Computed values

With harmonic transition-state theory on optB88-vdW//rev-vdW-DF2, we obtain for MoOCl4(ads) → MoCl4(ads) + O(ads) on Mo(321) at a Cl precoverage of 7.2 nm⁻² (slab cell with a surface area of 1.11 nm²) (remark: the same calculation in rev-vdW-DF2 missed its lab check on clean surfaces' barriers; the layer rearranges into a higher form than its reference, and a lower one may exist; any barrier to entering the layer is left out; further bonds break past the saddle) a log10 of the unblocked reaction probability per gas-surface encounter at 300 °C (no blocking by the layer) of 0.0.
Calculations on the reaction Al(EtCp)(CH3)2* → Al(EtCp)(CH3)* + CH3* on Al-terminated RuAl(100) with optB88-vdW//rev-vdW-DF2 (remark: the same calculation in rev-vdW-DF2 missed its lab check; an adsorbate's ring lies on the surface, and has nearly left its metal) yield a forward activation barrier from the adsorbed reactant of 0.92 eV.